First-principles data

monoclinic HfO₂, Ta incorporated on the Hf sublattice adjacent to Sc incorporated on the Hf sublattice (Ta_Hf–Sc_Hf), charge -1, spin 1/2, about C1 symmetry, nucleus: Ta with 7 O at 2.01 to 2.24 Å, part of the defect and with the most spin | r2SCAN on HSE06 geometries | net unpaired spin inside the atomic Voronoi polyhedron 0.642 electrons